First-principles data

Compound	Symmetry	Case	Theory	Sn Mössbauer isomer shift with respect to CaSnO3 or SnO2 [mm/s]	Quadrupolar splitting for Sn [mm/s]	EFG Vzz (Sn) [×10²¹ V/m²]	Sn-site field-gradient asymmetry parameter
monoclinic CuSnF5	C2/c, no. 15	119Sn Mössbauer spectrum	DFT (r2SCAN)	0.17	-1.31	15.1	0.52